Relaxed structures from a DFT study of the reaction Me-amd* → CH3NC(CH3)NCH2* + H* on Ru(10-15) precovered with 17.7 Si per nm²

They can include metastable forms and reference structures, such as a clean host or a free molecule. Learned potentials proposed many of the starting structures, and made any amorphous part.

A slab (Ru80Si24), relaxed in rev-vdW-DF2 with the first 40 atoms held:
104
Lattice="12.5651 0 0 -1.1695 10.7792 0 0 0 27.5" pbc="T T F"
Ru 6.883 0.747 6
Ru 6.591 3.442 6
Ru 6.299 6.136 6
Ru 6.006 8.831 6
Ru 0.308 0.034 6.134
Ru 0.016 2.728 6.134
Ru -0.276 5.423 6.134
Ru -0.569 8.118 6.134
Ru 4.544 1.856 6.803
Ru 4.252 4.551 6.803
Ru 3.96 7.246 6.803
Ru 3.667 9.941 6.803
Ru 10.535 1.143 6.937
Ru 10.242 3.838 6.937
Ru 9.95 6.533 6.937
Ru 9.657 9.227 6.937
Ru 2.498 0.271 7.607
Ru 2.205 2.966 7.607
Ru 1.913 5.661 7.607
Ru 1.621 8.355 7.607
Ru 8.196 2.252 7.741
Ru 7.903 4.947 7.741
Ru 7.611 7.642 7.741
Ru 7.318 10.337 7.741
Ru 0.159 1.381 8.41
Ru -0.134 4.075 8.41
Ru -0.426 6.77 8.41
Ru -0.718 9.465 8.41
Ru 6.149 0.667 8.544
Ru 5.857 3.362 8.544
Ru 5.564 6.057 8.544
Ru 5.272 8.752 8.544
Ru 10.385 2.49 9.214
Ru 10.092 5.185 9.214
Ru 9.8 7.88 9.214
Ru 9.508 10.574 9.214
Ru 3.81 1.777 9.348
Ru 3.518 4.471 9.348
Ru 3.225 7.166 9.348
Ru 2.933 9.861 9.348
Ru 8.296 0.902 9.969
Ru 8.004 3.595 9.984
Ru 7.694 6.285 9.988
Ru 7.424 8.978 9.988
Ru 0.875 8.296 10.144
Ru 1.751 0.191 10.167
Ru 1.454 2.893 10.153
Ru 1.177 5.577 10.157
Ru 5.987 2.026 10.808
Ru 5.428 7.395 10.849
Ru 5.103 10.092 10.832
Ru 5.725 4.724 10.881
Ru 11.964 1.306 10.978
Ru 11.652 3.984 10.99
Ru 11.365 6.694 10.952
Ru 11.085 9.364 10.992
Ru 3.921 0.409 11.55
Ru 3.066 8.515 11.544
Ru 9.617 2.38 11.645
Ru 3.624 3.12 11.553
Ru 9.308 5.096 11.624
Ru 3.357 5.815 11.561
Ru 9.027 7.788 11.63
Ru 8.739 10.51 11.63
Ru 0.989 6.933 12.415
Ru 1.588 1.539 12.477
Ru 1.269 4.231 12.458
Ru 0.711 9.607 12.509
Ru 7.567 0.835 12.554
Ru 7.314 3.508 12.724
Ru 6.752 8.928 12.664
Ru 7.087 6.222 13.005
Ru 5.232 1.921 13.305
Ru 11.473 5.32 13.329
Ru 10.905 10.741 13.336
Ru 4.647 7.319 13.413
Ru 4.925 4.597 13.524
Ru 11.845 2.636 13.625
Si 9.674 3.69 13.596
Si 9.406 6.509 13.584
Si 9.092 9.159 13.568
Ru 4.395 10.002 13.56
Si 9.743 1.061 13.689
Ru 11.269 8.046 13.681
Si 3.066 3.144 13.911
Si 2.752 5.739 13.904
Si 2.545 8.455 13.886
Si 3.517 0.377 13.95
Si 6.487 10.512 14.734
Si 1.398 0.391 14.791
Si 0.591 6.301 14.785
Si 7.832 4.74 14.873
Si 7.237 7.986 14.856
Si 6.181 3.111 15.077
Si 1.216 2.659 15.226
Si 0.589 8.666 15.153
Si 5.684 6.034 15.304
Si 12.074 4.26 15.499
Si 11.127 1.177 15.577
Si 5.571 0.686 15.695
Si 9.979 5.397 15.749
Si 4.921 8.478 15.677
Si 10.996 9.665 15.659
Si 9.502 7.784 15.833
